Within r²SCAN+rVV10, a Ta atom (bonded to 5 Cl, and to N of the surface) of intact adsorbed TaCl5 on clean TiN(100) slab (0.86 nm⁻² coverage) is found to have a smallest bond length d(Ta–Cl) of 2.38 Å, a maximum bond distance r$_{max}$(Ta–Cl) of 2.43 Å, a Ta–N bond length to the surface of 2.14 Å and a height along the surface normal, measured from the adsorbate-free slab's topmost heavy atom of 2.2 Å.
Within r²SCAN+rVV10, a Ta atom (bonded to 5 Cl, and to O of the surface) of intact adsorbed TaCl5 on α-quartz SiO2(0001) with 9.7 geminal silanols per nm² (coverage 0.70 per nm²) is found to have a smallest bond length d(Ta–Cl) of 2.26 Å, a maximum bond distance r$_{max}$(Ta–Cl) of 2.38 Å, a Ta–O bond length to the surface of 2.28 Å and a height along the surface normal, measured from the adsorbate-free slab's topmost heavy atom of 2.5 Å.